Quantum ESPRESSO (PBE) run on 6 um, 1E16/cm3 doped 3C-SiC drift region finished: reverse breakdown voltage = 353 V, E_max at breakdown = 1.11 MV/cm, field at which the electron impact ionization coefficient reaches 10⁴ cm⁻¹ = 1.01 MV/cm, electron drift speed at breakdown = 1.48 10⁷ cm/s
PBE bands corrected to HSE06 with PBE electron-phonon scattering, in energy-diffusion and device equations run on 10 µm of 2H-AlGaN2, doped to 2.3e16 cm⁻³ finished: reverse breakdown voltage = 1680 V, E_max at breakdown = 4.00 MV/cm